| Crystal | Space group | Case | Theory | Remark | Electronic density of states near the Fermi level (within about 0.2 eV) [states/eV per atom] |
|---|---|---|---|---|---|
| Ca₂Cd₃Cu₂ | C2/m | - | AM05 | - | 0.473 |
| NaCuPS₄ | I4̄ | same cell size and shape as AgCuPS₄ | PBEsol | doubtful: a control may not isolate what it is meant to, or may not be quite as described | 0.909 |